At the MS-PBEl level, Mg2CdY3Cu3 [Amm2] ((001) in-plane biaxial strain of -0.75%) shows a calculated VBM–CBM gap of 0.00 eV. According to HSE06, orthorhombic KNbO3 (under +3% shear between [001] and [100]) (remark: doubtful) has a mh* (harmonic average over directions) of 1.521 m₀. According to LDA, RuFe2AlC [P4/mmm] (spins parallel) (remark: doubtful) has a mean atomic volume of 10.8 Å³ per atom. At the r2SCAN level, Mg8Pd2Ag4SnSi [C2/m] (under 6 GPa) shows a lattice parameter along the a axis of 15.23 Å, a unit-cell parameter b of 4.510 Å, a lattice parameter c of 7.878 Å, a crystallographic density Dx of 6.127 g/cm^3, an average nearest-neighbour interatomic distance of 2.709 Å and a distance from silicon to the closest atom in its first coordination shell of 2.737 Å. According to HSE06, WCu2Zn [P4/mmm] has a bulk modulus of 166 GPa. According to HSEsol, Li7Cu [Pmmm] (remark: doubtful: it includes the strain energy of another functional's geometry) has an energy relative to the Cmmm phase of 1.33 meV per atom. According to PBEsol, TiV2C2 [Immm] has a N(E) within ~0.2 eV of EF of 0.394 states/eV per atom, a Hill shear modulus of 149.4 GPa, a modulus of elasticity (Hill average) of 364.7 GPa, a VRH Poisson's ratio of 0.221, a longitudinal wave velocity of the polycrystalline aggregate of 8.841 km s⁻¹ and a shear sound speed (polycrystalline) of 5.294 km s⁻¹. According to PET-OMat-S (machine-learned potential), In2PdHg2Cl8 [C2/m] (remark: doubtful: it includes the strain energy of another functional's geometry) has an enthalpy of formation of -0.81 eV per atom. According to HSE06, PbHg6Te7 [R3m] has a calculated VBM–CBM gap of 0.31 eV. At the HSE06+D3(BJ) level, C10H10I4N2Zn [P21/c] (remark: doubtful: the cell isn't fully relaxed) shows a mean atomic volume of 15.5 Å³ per atom. At the PBEsol level, WMoCr2C2 [Pm] shows a N(E) within ~0.2 eV of EF of 0.716 states/eV per atom, a Hill shear modulus of 163.1 GPa, a modulus of elasticity (Hill average) of 417.2 GPa, a VRH Poisson's ratio of 0.279, a longitudinal wave velocity of the polycrystalline aggregate of 7.184 km s⁻¹ and a shear sound speed (polycrystalline) of 3.979 km s⁻¹. At the LDA level, CsCl-type SrTe (under 3 GPa) (remark: doubtful: the gap is so narrow that the bands may be inverted) shows an electron effective mass m* of 0.35 m₀. According to vdW-DF2, CaAgAs [P63mc] has an enthalpy of formation of -0.75 eV per atom. At the LDA (VWN) level, Ta4Re [I4/m] (at 15 GPa) shows a N(E) within ~0.2 eV of EF of 0.755 states/eV per atom. At the MS-B86bl level, Nb17O47 [P2/m] (remark: doubtful: it includes the strain energy of another functional's geometry) shows an enthalpy of formation of -2.22 eV per atom. At the LDA level, SrCuCrS3 [P21/m] (AFM ↑↑↓↓) shows a magnetic moment of 0.00 μB per atom.